[PET-MAD-S 1.6 (machine-learned potential)] HfIr3Sc2Ti in Cm: volume = 18.3 Å³ per atom
[r2SCAN+D3(BJ)] Sb3Se4 in R-3m, ultrathin sheet, 1 layer: mean distance to the nearest neighbour = 2.829 Å, height between the outermost atoms = 9.876 Å, lattice constant a = 4.168 Å